Crystal & Space group & Case & Functional & Result & expt. \\
\hline
Ga2BP3 & P3m1 & - & DFT (PBEsol) & theoretical density 3.925 g/cm³; mean nearest-neighbour distance 2.156 Å; a-axis lattice constant 3.630 Å; c-axis length 9.016 Å; average P-site bond length (first coordination sphere) 2.222 Å & - \\
GeLaPTe2Y3 & Pm, #6 & - & r2SCAN meta-GGA & theoretical density 5.652 g/cm³; mean nearest-neighbour distance 2.946 Å; a-axis lattice constant 7.372 Å; cell parameter along the b axis 4.252 Å; c-axis length 7.578 Å; lattice parameter β (conventional cell) 109.0 deg & - \\
PtTiW2 & Ama2, #40 & - & r2SCAN meta-GGA & theoretical density 16.19 g/cm³; mean nearest-neighbour distance 2.546 Å; a-axis lattice constant 5.025 Å; cell parameter along the b axis 7.121 Å; c-axis length 7.002 Å; average distance from the W site to its 14 nearest neighbors 2.909 Å & - \\
AsCaMg2N & P4/mmm, #123 & - & r2SCAN meta-GGA & theoretical density 3.454 g/cm³; mean nearest-neighbour distance 2.345 Å; a-axis lattice constant 4.234 Å; c-axis length 4.762 Å; average distance from the As site to its 12 nearest neighbors 3.122 Å & - \\
Al2C4MoTi5 & P3m1, #156 & - & r2SCAN meta-GGA & theoretical density 4.836 g/cm³; mean nearest-neighbour distance 2.220 Å; a-axis lattice constant 3.057 Å; c-axis length 18.55 Å; average distance from the Mo site to its 3 nearest neighbors 2.103 Å & - \\
Li2PbPtSr & I4mm, #107 & - & r2SCAN meta-GGA & theoretical density 7.245 g/cm³; mean nearest-neighbour distance 2.832 Å; a-axis lattice constant 4.148 Å; average distance from the Li site to its 8 nearest neighbors 2.878 Å & - \\
GaLa2Si3 & Pmm2, #25 & - & r2SCAN meta-GGA & theoretical density 5.403 g/cm³; mean nearest-neighbour distance 2.645 Å; a-axis lattice constant 4.208 Å; cell parameter along the b axis 4.454 Å; c-axis length 7.082 Å; average distance from the La site to its 12 nearest neighbors 3.271 Å & - \\
As2B3InSb2 & P-4m2, #115 & - & r2SCAN meta-GGA & theoretical density 5.832 g/cm³; mean nearest-neighbour distance 2.266 Å; a-axis lattice constant 3.739 Å; c-axis length 11.01 Å; average distance from the As site to its 2 nearest neighbors 2.179 Å & - \\
Mg2Zn2SnWO8 & C2/m & - & r2SCAN meta-GGA & theoretical density 6.316 g/cm³; mean nearest-neighbour distance 1.984 Å; a-axis lattice constant 10.50 Å; cell parameter along the b axis 6.015 Å; c-axis length 6.343 Å; lattice parameter β (conventional cell) 126.8 deg & - \\
Co2Mo & Immm, #71 & - & DFT (PBEsol) & theoretical density 10.10 g/cm³; mean nearest-neighbour distance 2.504 Å; a-axis lattice constant 2.566 Å; cell parameter along the b axis 3.573 Å; c-axis length 7.667 Å; average distance from the Mo site to its 12 nearest neighbors 2.557 Å & - \\
LiNOPb & R3m, #160 & - & r2SCAN meta-GGA & theoretical density 6.933 g/cm³; mean nearest-neighbour distance 2.070 Å; a-axis lattice constant 3.492 Å; c-axis length 16.62 Å; average distance from the Pb site to its 4 nearest neighbors 2.153 Å & - \\
AlAs3GaIn2P & Pmm2, #25 & - & HSE06 hybrid DFT & theoretical density 4.857 g/cm³; mean nearest-neighbour distance 2.478 Å; a-axis lattice constant 4.117 Å; cell parameter along the b axis 8.260 Å; c-axis length 5.852 Å; Al–neighbour distance averaged over the 4 closest atoms 2.471 Å & - \\
I4RbSTa & C2, #5 & - & DFT (PBEsol) & theoretical density 5.248 g/cm³; mean nearest-neighbour distance 2.736 Å; a-axis lattice constant 13.93 Å; cell parameter along the b axis 4.798 Å; c-axis length 7.997 Å; lattice parameter β (conventional cell) 107.4 deg & - \\
tin dioxide & I-4, #82 & - & DFT (PBEsol) & theoretical density 3.496 g/cm³; mean nearest-neighbour distance 1.948 Å; a-axis lattice constant 10.01 Å; c-axis length 5.712 Å; average distance from the Sn site to its 4 nearest neighbors 1.950 Å & SnO2 (cassiterite, P42/mnm): density 7 g/cm³ (synthetic) \\
2H delafossite cuprous aluminate & - & - & r2SCAN meta-GGA & theoretical density 5.138 g/cm³; mean nearest-neighbour distance 1.875 Å; a-axis lattice constant 2.843 Å; c-axis length 11.32 Å; Cu–neighbour distance averaged over the 2 closest atoms 1.866 Å & a = 2.863, c = 11.314 Å (delafossite, 2H); CuAlO2 (rhombohedral, R-3m): density 5.104 g/cm³ (X-ray) \\
GaGe2P & I-42d, #122 & - & r2SCAN meta-GGA & theoretical density 4.709 g/cm³; mean nearest-neighbour distance 2.402 Å; a-axis lattice constant 5.594 Å; c-axis length 11.09 Å; average distance from the P site to its 4 nearest neighbors 2.388 Å & - \\
FePtMnNi5 & P4/mmm & - & r2SCAN meta-GGA & theoretical density 10.61 g/cm³; mean nearest-neighbour distance 2.489 Å; a-axis lattice constant 3.623 Å; c-axis length 7.143 Å; average distance from the Mn site to its 12 nearest neighbors 2.605 Å & - \\
Cd3Ga3SSb3Se2 & Cm, #8 & - & HSE06 hybrid DFT & theoretical density 5.370 g/cm³; mean nearest-neighbour distance 2.523 Å; a-axis lattice constant 7.470 Å; cell parameter along the b axis 12.94 Å; c-axis length 7.475 Å; lattice parameter β (conventional cell) 109.4 deg & - \\
AuI2In & C2/m, #12 & - & r2SCAN meta-GGA & theoretical density 5.823 g/cm³; mean nearest-neighbour distance 2.684 Å; a-axis lattice constant 10.66 Å; cell parameter along the b axis 6.159 Å; c-axis length 5.882 Å; lattice parameter β (conventional cell) 123.3 deg & - \\
ZrCuSn & P-6m2 & - & r2SCAN meta-GGA & theoretical density 8.044 g/cm³; mean nearest-neighbour distance 2.702 Å; a-axis lattice constant 4.415 Å; c-axis length 6.690 Å; minimum nearest-neighbour distance for Sn 2.582 Å & - \\
In2AlGaS2TeSe & Pm & - & DFT (PBEsol) & theoretical density 5.065 g/cm³; mean nearest-neighbour distance 2.436 Å; a-axis lattice constant 4.709 Å; cell parameter along the b axis 3.967 Å; c-axis length 10.48 Å; lattice parameter β (conventional cell) 90.58 deg & - \\
Ba2O6RuTa & Fm-3m, #225 & - & r2SCAN meta-GGA & theoretical density 8.133 g/cm³; mean nearest-neighbour distance 2.175 Å; a-axis lattice constant 8.108 Å; average distance from the Ru site to its 6 nearest neighbors 2.061 Å & - \\
Au4Bi3Pb4Sb & P-43m, #215 & - & r2SCAN meta-GGA & theoretical density 11.55 g/cm³; mean nearest-neighbour distance 2.994 Å; a-axis lattice constant 6.981 Å; Sb–neighbour distance averaged over the 4 closest atoms 2.935 Å; Bi–neighbour distance averaged over the 4 closest atoms 3.053 Å & - \\
ceria (CeO2) & Fm-3m & -3% biaxial strain in the (110) plane & r2SCAN meta-GGA & theoretical density 7.319 g/cm³; mean nearest-neighbour distance 2.291 Å; minimum distance from O to its nearest neighbors 2.291 Å; distance from oxygen to the furthest atom in its first coordination sphere 2.377 Å; out-of-plane strain normal to (110) 3.265 % & unstrained CeO2 (Fm-3m): density 7.28 g/cm³ \\
NbHf3C4 & Pmmm & - & r2SCAN meta-GGA & theoretical density 11.57 g/cm³; mean nearest-neighbour distance 2.287 Å; a-axis lattice constant 3.251 Å; cell parameter along the b axis 4.588 Å; c-axis length 6.509 Å; average distance from the Hf site to its 6 nearest neighbors 2.304 Å & - \\
BaCdSe4Sn2 & C2/m, #12 & - & r2SCAN meta-GGA & theoretical density 5.706 g/cm³; mean nearest-neighbour distance 2.803 Å; a-axis lattice constant 13.89 Å; cell parameter along the b axis 4.350 Å; c-axis length 7.916 Å; lattice parameter β (conventional cell) 102.3 deg & - \\
BaSrZnTeO6 & F-43m & - & HSE06 hybrid DFT & theoretical density 6.542 g/cm³; mean nearest-neighbour distance 2.123 Å; a-axis lattice constant 8.051 Å; average distance from the Te site to its 6 nearest neighbors 1.918 Å & - \\
Cd2InNaS3Se & Cm, #8 & - & r2SCAN meta-GGA & theoretical density 4.158 g/cm³; mean nearest-neighbour distance 2.536 Å; a-axis lattice constant 8.631 Å; cell parameter along the b axis 8.721 Å; c-axis length 7.113 Å; lattice parameter β (conventional cell) 126.7 deg & - \\
KTe2Y & R3m, #160 & - & r2SCAN meta-GGA & theoretical density 4.411 g/cm³; mean nearest-neighbour distance 3.210 Å; a-axis lattice constant 4.469 Å; c-axis length 25.02 Å; average distance from the K site to its 6 nearest neighbors 3.550 Å & - \\
Cd3Pt & C2/m, #12 & - & r2SCAN meta-GGA & theoretical density 11.77 g/cm³; mean nearest-neighbour distance 2.861 Å; a-axis lattice constant 10.08 Å; cell parameter along the b axis 3.101 Å; c-axis length 4.957 Å; lattice parameter β (conventional cell) 104.2 deg & - \\
NbSe3S8 & C2 & - & r2SCAN+D3(BJ) & theoretical density 3.665 g/cm³; mean nearest-neighbour distance 2.211 Å; a-axis lattice constant 9.464 Å; cell parameter along the b axis 7.768 Å; c-axis length 7.246 Å; lattice parameter β (conventional cell) 94.15 deg & - \\
Mo4S7Te & R3m, #160 & - & r2SCAN meta-GGA & theoretical density 5.270 g/cm³; mean nearest-neighbour distance 2.428 Å; a-axis lattice constant 7.054 Å; c-axis length 16.14 Å; average distance from the Mo site to its 6 nearest neighbors 2.480 Å & - \\